| Crystal | Space group | System | Method | Remark | Result |
|---|---|---|---|---|---|
| orthorhombic Rb₂PdPtO₄ | #38 | (010) slab, 4.9 Å film | PBEsol | - | DOS near E_F (about ±0.2 eV) 0.751 states/eV per atom |
| Ti3Ni2Au3 | P-62m | Ta substituting for Ti, 1 in 9 | optB88-vdW | doubtful: it includes the strain energy of another functional's geometry | substitutional energy 0.95 eV |
| orthorhombic Pd₆Au₄MgAl | #38 | - | PBEsol | - | calculated E_gap 0.00 eV |
| tetragonal La₂PtPd₃Al₄ | #115 | nickel substitutional on aluminum (Ni_Al) (site 2 of 3), 1 in 16 | HISS | - | DOS near E_F (about ±0.4 eV) 0.560 states/eV per atom |
| monoclinic CdHgZn₃Te₅ | #8 | - | HSE06 | - | calculated minimum direct band gap 1.409 eV |
| Ta3IrRh2 | P4/mmm | neutral Ta vacancy (next to 4 Ir, 4 Rh and 4 Ta), 24-atom cell, from the pure elements | SevenNet-l3i5 (machine-learned potential) | - | formation enthalpy 1.62 eV |
| tetragonal TiTaAl₄ | #119 | neutral aluminum vacancy (V_Al) (next to 8 Al and 4 Ta), 24-atom cell, from the pure elements | TM | doubtful: it includes the strain energy of another functional's geometry | formation enthalpy 1.93 eV |
| hexagonal YPtSn | #189 | (10-10) slab, 12.9 Å film | PBEsol | - | work function 3.41 eV |
| Sb3AsTe3 | C2/m | neutral Sb-on-As antisite, 42-atom cell, from the pure elements | rVV10 | - | formation enthalpy -0.13 eV |
| monoclinic BaY₂SeS₂ | #12 | - | SevenNet-l3i5 (machine-learned potential) | - | polycrystalline shear modulus in the Voigt-Reuss-Hill approximation 31.21 GPa; VRH-averaged elastic modulus E 80.66 GPa; frequency of the highest optical mode at Γ in the computed cell 268.0 cm-1; mixing energy relative to BaY₂S₃ and BaY₂Se₃ in the P-3m1 structure -7.426 meV per atom; isotropic Poisson ratio (VRH) 0.292; longitudinal wave velocity of the polycrystalline aggregate 4.620 km/s |
| Pt2CuGa | I4/mmm | - | PBEsol | - | bulk elastic modulus 221 GPa |
| MnPt3Al2 | P4/mmm | Ni substituting for Pt (next to 8 Al and 4 Pt), 1 in 12 | PBEsol | - | substitutional energy 0.64 eV |
| tetragonal Hf₄NbN₅ | #87 | neutral hafnium vacancy (V_Hf), 30-atom cell | PBEsol | - | DOS near E_F (about ±0.4 eV) 0.287 states/eV per atom |
| orthorhombic Zn₃S₂Te | #44 | neutral zinc vacancy (V_Zn) (next to 2 S and 2 Te), 30-atom cell | HSE06 | - | mean outward NN displacement Δr around the defect -0.257 Å; displacement d_max of the most displaced host atom 0.596 Å |
| hexagonal TbB₂ (terbium diboride) | #191 | - | HSE06 | - | calculated E_gap 0.00 eV |
| hexagonal SrAuAs | #194 | (11-20) slab, 4.5 Å film | HISS | - | calculated minimum direct band gap 1.566 eV |